stibnite antimony(III) sulfide, Sn substitutional on Sb, at the 4c position, 5 × S at ⟨d⟩ = 2.70 Å, Δμ = 0 for every species exchanged, relative to its elemental phase
functional: rev-vdW-DF2 with HSE06 band edges
remark: not checked against measurements
formation energy (E$_{F}$ = E$_{g}$/2): -0.24 eV
ground-state defect charge for E$_{F}$ − E$_{V}$ = E$_{g}$/2: -1 e

amorphous ternary oxide containing indium and gallium in a mole ratio of 3 to 1, Ga atom (bonded to 5 O; 2.56 Å from the defect) at interstitial H (charge -1; as H on metal; nearest metals Ga at 1.7 Å, In at 2.0 Å, Ga at 2.6 Å, In at 3.6 Å and Ga at 3.7 Å)
functional: r²SCAN
remark: not checked against measurements; a learned potential made the glass; usually not the lowest form at this charge; without the cell's charged background, about 0.2 eV higher per unit of positive charge; with the core hole its sign may differ
Ga 1s XPS binding energy shift (initial-state approximation) referenced to the mean of all Ga sites in the defect-free film: 0.23 eV
initial-state ΔBE(Ga 1s) vs. the same atom without the defect: 0.03 eV

β-Si3N4(0001) with 6.0 F and 6.0 NH per nm², etch step (*N)2SiF2 + CH3F(g) → (*N)SiF3 + *N(CH3) (CH3F breaking the Si-N back bond; once the site has reacted with 1 HF; the site also has a dative bond to *NH2), 1.50 nm² cell
functional: r2SCAN+rVV10
d(Si–F) of the new bond in the product: 1.66 Å
d(N–C) of the new bond in the product: 1.53 Å

reconstructed bare monoclinic HfO$_{2}$(001) with 0.9 nm⁻² of O sites then each taken by 2 F, recoil ejection of HfF from the surface, 23.85 eV recoil along the outward surface normal applied to HfF as a unit, bridging ligands included, 6 Hf-O and 1 F-Hf surface bonds, Hf 1.42 Å beneath the topmost atom, 1.06 nm² supercell, T = 0 K, single MD trajectory
functional: r2SCAN molecular dynamics
potential energy gain after 315.27 fs: 17.84 eV

Si(110), with one H on each top Si atom, etch step (*Si)Si(OH)3 + H2O(g) + H2O(g) → *SiH + H2O(g) + Si(OH)4(g) (H2O breaking the last Si-Si back bond, with a second H2O as the proton's relay; once the site has reacted with 2 H2O), 1.25 nm² cell
functional: transition-state theory on HSE06-D3(BJ)//r2SCAN+rVV10
remark: r2SCAN+rVV10 missed its lab check on barriers; a lower path may exist; in some methods the barrier is that of a needless saddle; the relay never takes the proton
log10 k (k in s⁻¹, reaction from the adsorbed state, 25 °C): -10.3
log10 k (k in s⁻¹, reaction from the adsorbed state, 250 °C): -0.8
log10 k (k in s⁻¹, reaction from the adsorbed state, 600 °C): 4.3

GaN (gallium mononitride), defect pair of a Li substitutional on Ga and a S substitutional on N, ground-state structure at each charge state q
functional: DD-r2SCAN
remark: not checked against measurements
(0/+1) charge transition level above the VBM: 0.64 eV
dε(+1/0)/dP, referenced to the VBM: -5 meV/GPa
d[E$_{C}$ − ε(+1/0)]/dP: 43 meV/GPa

gas–solid reaction 5 Mo(C$_{6}$H$_{6}$)$_{2}$(g) + 3/2 Si$_{2}$H$_{6}$(g) → Mo$_{5}$Si$_{3}$(s) + 10 C$_{6}$H$_{6}$(g) + 9/2 H$_{2}$(g)
functional: CCSD(T) with measured sublimation enthalpies and rev-vdW-DF2's formation energy of the solid
ΔH$_{rxn}$(298 K): -12.36 eV

Ru (elemental ruthenium) (P6$_{3}$/mmc), ordered alloy with Ta on 1 of 16 Ru sites, neutral Ru$_{15}$Ta supercell, space group P$\bar{6}$m2, uniaxial tension along [0001], all other stress components relaxed
functional: RPBE
remark: not checked against measurements; earlier instabilities weren't tested; the pure host has one before its peak
tensile σ$_{ideal}$ (first true-stress peak): 35.8 GPa
engineering tensile strain at peak stress: 11.2 %
relative change in ideal tensile strength (ITS) compared with the undoped material: -10.1 %

rutile germanium oxide, Se substitutional on O
functional: DD-RSH-CAM
remark: this charge state isn't settled
nearest-neighbour Se–O distance, charge state +4: 1.74 Å
displacement of Se from the lattice site in charge state +4: 1.27 Å
nearest-neighbour Se–Ge distance, charge state +1: 2.22 Å
displacement of Se from the lattice site in charge state +1: 0.23 Å
nearest-neighbour Se–Ge distance, charge state 0: 2.19 Å
displacement of Se from the lattice site in charge state 0: 0.44 Å

amorphous In-Ga-Zn-O (In:Ga:Zn = 1:2:1), H atom (neighbours Ga at 1.63 Å (which has 4 O), Ga at 1.77 Å (4 O); nearest O at 2.44 and 2.53 Å) at interstitial H (charge -1; as H on metal; nearest metals Ga at 1.6 Å, Ga at 1.8 Å, Ga at 2.8 Å, In at 3.0 Å and Ga at 3.2 Å)
functional: r²SCAN
remark: such values missed their lab check, which had only other elements; a learned potential made the glass; usually not the lowest form at this charge
²H NMR quadrupolar coupling parameter C_Q: 0.102 MHz
electric field gradient asymmetry parameter: 0.04

S diffusion along the fcc Rh Σ3[1$\bar{1}$0](111) STGB
functional: r²SCAN
remark: this method missed its lab check
energy of the segregated solute minus that at its most stable site in bulk Rh: -0.08 eV

amorphous ternary oxide containing indium and gallium in a mole ratio of 1 to 1, Ga atom (bonded to 5 O; 3.47 Å from the defect) at an O vacancy holding one H (charge -1; as H on metal; the missing O was bonded to 2 In and 2 Ga; nearest metals Ga at 2.3 Å, In at 2.3 Å, Ga at 2.5 Å, In at 2.7 Å and Ga at 2.8 Å)
functional: HSE06 on r2SCAN geometries
remark: such values missed their lab check; a learned potential made the glass; it may ionize in a larger cell; metals trap two of the electrons, and in HSE06 such forms are almost never as stable as charge +1
⁷¹Ga C_Q: -9.1 MHz

C substituting for Si at the coincidence interface of C54 TiSi2(001) with bcc Ta(110), one solute atom per 1.18 nm², matched at 6:15 surface cells, rotated by 10.7°, Ta strained by 1.6% and 0.2%, with a the shortest axis and c the longest
functional: RPBE
remark: the same calculation in r2SCAN missed its lab check; an idealized interface, with no sites tried inside the Ta; a lower, rearranged form isn't counted; the conductor would break within itself first
free-surface minus interface segregation energy per solute atom (Rice-Wang, negative = embrittling), with the solute on the Ta fracture surface: -1.29 eV

bond-breaking step N$_{2}$H$_{4}$* → NH$_{2}$NH* + H* on fluorine-precovered molybdenum (321), 10.8 F nm⁻², slab cell with a surface area of 1.11 nm²
functional: optB88-vdW//rev-vdW-DF2
remark: the same calculation in rev-vdW-DF2 missed its lab check on clean surfaces' barriers; any barrier to entering the layer is left out
E$_{TS}$ relative to the gas-phase reactant: -0.49 eV

amorphous Ga-Zn oxide (Ga:Zn = 1:2), O atom (bonded to 1 Ga and 2 Zn; 3.22 Å from the defect) at an O vacancy holding one H (charge -1; as H on metal; the missing O was bonded to 1 Ga and 3 Zn; nearest metals Zn at 1.8 Å, Zn at 1.9 Å, Ga at 2.3 Å, Zn at 2.4 Å and Zn at 3.3 Å)
functional: r²SCAN
remark: such values missed their lab check; a learned potential made the glass; metals trap two of the electrons, and in HSE06 such forms are almost never as stable as charge +1; includes a lasting rearrangement of the glass
C_Q(¹⁷O): 4.42 MHz
electric field gradient asymmetry parameter: 0.71

organosilicate glass (SiCOH) with one methyl group to three Si (modelled as Si30C10O55H30), reaction Si-O + H2S → Si-SH + H-O of one molecule with one Si-O bond, at one 1.62 Å bond picked as typical, with the attacked Si bonded to 4 O, and the leaving O to 2 Si at an angle of 137° to the bond
functional: r2SCAN+rVV10
remark: the glass is a bond-switching model; the attacked bond doesn't fully break
reaction-energy zero-point correction ΔZPE (free gas and pristine glass as reference): 0.16 eV

Cu2Al3 (P-3m1), free-standing 0.82 nm thick (11-20) film, 4 atomic layers, 300 K, current along [0001]
functional: r²SCAN
remark: not checked against measurements
width-normalized ballistic conductance: 5.17 G₀/nm
area-normalized ballistic conductance: 0.489 ×10¹⁵ S/m²
(G$_{bal}$/A)/(G$_{bal}$/A)_bulk: 0.920
ratio of electrical conductivity to that of the bulk for a common constant relaxation time: 0.767

gaseous MoFCl4, name: tetrachlorofluoromolybdenum
functional: G0W0@ωB97X-D3(BJ)//ωB97X-D3(BJ)
remark: not checked against measurements
binding energy of occupied level 7, counted from the highest, with levels of like energy grouped: 12.8 eV
binding energy of occupied level 8, counted from the highest, with levels of like energy grouped: 13.7 eV
binding energy of occupied level 9, counted from the highest, with levels of like energy grouped: 14.0 eV
binding energy of occupied level 10, counted from the highest, with levels of like energy grouped: 14.4 eV
binding energy of occupied level 11, counted from the highest, with levels of like energy grouped: 14.5 eV
binding energy of occupied level 12, counted from the highest, with levels of like energy grouped: 14.7 eV

MgO (magnesium monoxide), defect pair of a Na substitutional on Mg and H in an interstitial position, charge 0, Cs symmetry, local vibrational mode: the 3rd highest of 3, a bend or wag of H across its bond to O
functional: RPBE at r2SCAN's lattice
harmonic frequency: 933 cm^-1

glassy La$_{2}$Si$_{2}$O$_{7}$, reaction Si-O + NH3 → Si-NH2 + H-O of one molecule with one Si-O bond, at one typical 1.71 Å bond of the attacked SiO4 unit, leaving O shared by 2 Si and 1 La, its other bonds at 88° and 127° to this one
functional: r2SCAN on r2SCAN+rVV10 geometries
remark: not checked against measurements; a learned potential made the glass; other bonds change too; the search is unsure in glasses with a metal; includes a lasting rearrangement of the glass
energy of the molecular precursor state relative to the gas-phase molecule plus the empty glass: 0.79 eV

Cl/Ge(100)-(2×1) (two Cl per dimer, one on each atom), one impact of a neutral 25 eV Ar atom, normal incidence at 0 K, aimed 0.1 Å off the highest Ge, the path missing an Cl 2.0 Å above the top by 0.70 Å and a top-level Ge by 0.10 Å, when the force on the projectile is largest
functional: r²SCAN
remark: not checked against measurements; one trajectory, not a mean
potential energy relative to the slab at rest and the projectile at infinity: 11.62 eV

AlSb (aluminium antimonide) (F$\bar{4}$3m)
functional: RPBE
cell parameter a: 6.276 Å
measured: a = 6.136 Å (zincblende, 298 K)

monoclinic gallia, vacancy on O's site, threefold-coordinated O site with two octahedral Ga neighbors, neutral charge state
functional: r2SCAN + T-matrix
remark: not checked against measurements; a lower structure may have been missed; this charge state may not be the stable one
lowest phonon resonance frequency (sharp or broad resonance) in the scattering phase shifts: 1.4 THz

clean Co(0001) surface, Br atom (bonded to Hf, and to 3 Co of the surface; one of 2 alike) of intact adsorbed HfBr4, θ = 1.19 nm⁻²
functional: r2SCAN on r2SCAN+rVV10 geometries
ground-state q$_{Bader}$(Br): -0.55 e
q$_{Bader}$(Br) with the core hole (hole charge included): -0.03 e
Bader electron gain ΔN of the adsorbate in response to core ionization (overestimates the transferred charge): 0.63

AlN (aluminium nitride), defect pair of a Be substitutional on Al and a Mg substitutional on Al, charge 0, spin 1, about C1 symmetry, nucleus: Al with 4 N at 1.83 to 1.89 Å, 1.89 Å from the atom with the most spin
functional: PBEsol on HSE06 geometries
remark: the isotropic part lacks core polarization
²⁷Al Fermi contact coupling A$_{iso}$: -10.6 MHz
²⁷Al anisotropic hyperfine constant b (A∥ = a + 2b): 0.24 MHz

sodium interstitial near the heterointerface of an amorphous HfO$_{2}$ film on amorphous InGaZn$_{4}$O$_{7}$, 1.0 Å into the amorphous InGaZn4O7 from interface 2, bonded to 6 O + 1 Zn at charge +1, Fermi level at the VBM of amorphous InGaZn4O7, against bcc Na
functional: HISS
remark: one site in one model; includes a wider rearrangement of the stack; the defect moves or rebonds away from this site; a hybrid's energy for a metal is a doubtful reference; not checked against measurements
formation energy (q = +1): -3.79 eV

the reaction CH2CHCH2* → CH2CHCH* + H* on Ni-terminated δ-Ni2Si(100) (axes b < a < c) precovered with 11.5 Si per nm², 1.05 nm² cell
functional: harmonic transition-state theory on rev-vdW-DF2
remark: this method missed its lab check on clean surfaces' barriers; the surface itself rearranges; the layer rearranges into a higher form than its reference, and a lower one may exist; the barrier may be too high, as the path starts above the reactants' lowest state
log10 of the site-normalized backward rate constant in s⁻¹ at unit coverages, 300 °C: 3.0

a-Si$_{2}$N$_{2}$O with coverages of 1.7 nm⁻² for NH$_{2}$, 3.4 nm⁻² for OH and 3.4 nm⁻² for NH, etch step (*N)(*O)2Si(NH2) + HF(g) → (*O)2SiF(NH2) + *NH (HF breaking the Si-N back bond, with a neighbouring group of the surface as the proton's relay), Si site with initial bond lengths Si-O 1.63, 1.64 Å and Si-N 1.71, 1.72 Å, breaking the 1.72 Å bond, 1.18 nm² cell
functional: r2SCAN+rVV10
remark: one patch of a glass that a learned potential made; one site of one small amorphous model; the surface is metastable, as it has a lower form
ΔE$_{ZPE}$ of adsorption into the pre-reaction state: 0.09 eV

the gas-phase ligand exchange SiH2(CH3)(N(CH3)2) + BH3 → SiH3N(CH3)2 + BH2CH3
functional: ωB97X-D3(BJ)
Si-H distance (new bond, first product): 1.49 Å
Mayer bond order of the new Si-H bond in the first product: 0.95
charge on Si in the first product from Hirshfeld population analysis: 0.34 e
B-C distance (new bond, second product): 1.56 Å
Mayer bond order of the new B-C bond in the second product: 1.16
Hirshfeld charge on B in the second product: 0.18 e

ZrO$_{2}$ with the monoclinic P21/c structure and dual cation substitution by Sc (12.5%) and W (6.25%), zero pressure, one Zr$_{26}$Sc$_{4}$W$_{2}$O$_{64}$ SQS
functional: GGA-PBEsol
remark: not checked against measurements
theoretical band gap (counting any defect levels): 2.44 eV

gas-phase abstraction SiH(N(CH3)2)3 + NH2 → SiH(N(CH2)(CH3))(N(CH3)2)2 + NH3
functional: ωB97X-D3(BJ)
molar reaction entropy Δ$_{r}$S at T = 298 K and p = 1 bar: 10.7 J/(mol K)
ΔZPE of reaction: 4.5 kJ/mol

amorphous ternary oxide containing gallium and zinc in a mole ratio of 5 to 1, O atom (bonded to 3 Ga at 1.84 to 1.97 Å), pristine structure from quench run 6
functional: LAK on r2SCAN geometries
remark: such values missed their lab check; a learned potential made the glass
C_Q(¹⁷O): 6.01 MHz